Computed values

Crystal, Space group, Functional, Remark, Heat of formation [eV/atom]
PbTiO2Te, Pmm2, MACE-MPA-0 (machine-learned potential), doubtful: it includes the strain energy of another functional's geometry, -1.5
Bi4S3Te3, C2/m, PBE+D3(BJ), -, -0.3